## reduced-density amorphous InGaZnO4 (ρ = 4.75 g cm⁻³), O atom (bonded to 1 In, 1 Ga and 1 Zn; 2.72 Å from the defect) at an O vacancy (charge +2; the missing O was bonded to 1 In and 2 Ga; nearest metals In at 2.5 Å, Ga at 2.6 Å, Ga at 2.8 Å, Zn at 3.3 Å and Zn at 3.3 Å)
HSE06 on r2SCAN geometries results
remark: such values missed their lab check; a learned potential made the glass
oxygen-17 quadrupolar coupling C_Q: 5.61 MHz